crystal & case & method & remark & result \\
\hline
a-HfO$_2$ with a surface OH coverage of 6.7 per nm² & reaction C4H10O3P* + H2O → BuPO3H2 + OH* at a full inhibitor layer of butylphosphonic acid (bound by BuPO3H2 + OH* → PC4H10O3* + H2O; 3.3 per nm²), 1.19 nm² cell, gas at 10 Pa & transition-state theory on optB88-vdW//r²SCAN+rVV10 & r2SCAN+rVV10 missed its lab check on layers' densities and losses; includes a rearrangement of the surface; one patch of a glass that a learned potential made; the saddle may be that of another motion & Arrhenius activation energy E$_a$ with the adsorbed state as initial state, T = 250 °C 0.86 eV; log10 of the first-order rate constant for reaction of the adsorbed species, in s⁻¹, at 250 °C 5.7 \\
methylated a-SiO$_2$ slab modeling SiOCH, bearing 2.8 Si-CH$_3$ groups and 1.4 OH groups per nm² & reaction [C4H9O3P]H* + MoO2Cl2 → [C4H9O3P]MoO2Cl* + HCl at a full inhibitor layer of butylphosphonic acid (bound by BuPO3H2 + OH* → PC4H10O3* + H2O; 0.7 per nm²), 1.45 nm² cell, gas at 10 Pa & transition-state theory on r²SCAN+rVV10 & not checked against measurements; from a constrained structure, not a true saddle; one patch of a glass that a learned potential made; the constraint may raise the top; the slab may have a lower form; with estimated vibrations & Arrhenius activation energy E$_a$ with the adsorbed state as initial state, T = 400 °C 0.62 eV; log10(A / s⁻¹) for the reaction from the adsorbed state at 400 °C 13.2; log10 of the first-order rate constant for reaction of the adsorbed species, in s⁻¹, at 400 °C 8.6; log10 of the fraction of impinging molecules that react at 400 °C -2.9 \\
bare ruthenium(0001) & reaction HfCl4 → HfCl3* + Cl* at a full inhibitor layer of pyridine (bound by pyridine → pyridine*; 2.5 per nm²), less one molecule per cell,, 1.57 nm² cell, gas at 10 Pa & transition-state theory on r²SCAN+rVV10 & not checked against measurements; an unconfirmed saddle; the inhibitors move aside, over an unknown barrier; with estimated vibrations & Arrhenius activation energy E$_a$ with the adsorbed state as initial state, T = 250 °C 1.04 eV; log10(A / s⁻¹) for the reaction from the adsorbed state at 250 °C 13.1; log10 of the first-order rate constant for reaction of the adsorbed species, in s⁻¹, at 250 °C 3.1; log10(k$_{rev}$/s⁻¹) at 250 °C 4.0; log₁₀ of the forward reaction rate per surface site (s⁻¹) at 250 °C, back reaction ignored 3.1 \\
amorphous Si$_3$N$_4$ with surface densities of 4.3 NH$_2$ and 4.3 NH per nm² & reaction N-H* + Si(nPr)Cl3 → N-Si(nPr)Cl2* + HCl (Si(nPr)Cl3 = trichloro(propyl)silane), 1.16 nm² cell, gas at 10 Pa & transition-state theory on optB88-vdW//r²SCAN+rVV10 & r2SCAN+rVV10 missed its lab check on sticking probabilities; its edge-sharing tetrahedra may be unusually reactive; one patch of a glass that a learned potential made; the slab has a lower form & Arrhenius activation energy E$_a$ with the adsorbed state as initial state, T = 250 °C 0.56 eV; log10 of the first-order rate constant for reaction of the adsorbed species, in s⁻¹, at 250 °C 5.1; log10(k$_{rev}$/s⁻¹) at 250 °C 8.4; log10 of the fraction of impinging molecules that react at 250 °C -5.5 \\
bare W(110) & reaction [C6H4N3]H* + Hf(NMe2)4 → [C6H4N3]Hf(NMe2)3* + HNMe2 (Hf(NMe2)4 = tetrakis(dimethylamido)hafnium) at a full inhibitor layer of benzotriazole (bound by benzotriazole → C6H5N3*; 2.0 per nm²), 1.48 nm² cell, gas at 10 Pa & transition-state theory on rev-vdW-DF2//r²SCAN+rVV10 & not checked against measurements; with estimated vibrations & Arrhenius activation energy E$_a$ with the adsorbed state as initial state, T = 250 °C 0.16 eV; log10 of the first-order rate constant for reaction of the adsorbed species, in s⁻¹, at 250 °C 7.0; log10(k$_{rev}$/s⁻¹) at 250 °C 5.7; Arrhenius activation energy for product desorption into the gas phase at 250 °C 0.65 eV; log10 of the desorption rate constant of the gaseous product in s⁻¹ at 250 °C 12.0; log10 of the fraction of impinging molecules that react at 250 °C -4.1 \\
amorphous Al2O3 with 7.2 OH per nm² & reaction O-H* + Hf(NO3)4 → O-Hf(NO3)3* + HNO3, 1.11 nm² cell, gas at 10 Pa & transition-state theory on r²SCAN+rVV10 & this method missed its lab check on sticking probabilities; includes a surface proton's move; one patch of a glass that a learned potential made; other bonds change too; the slab has a lower form & Arrhenius activation energy E$_a$ with the adsorbed state as initial state, T = 250 °C 1.08 eV; log10(A / s⁻¹) for the reaction from the adsorbed state at 250 °C 13.0; log10 of the first-order rate constant for reaction of the adsorbed species, in s⁻¹, at 250 °C 2.6 \\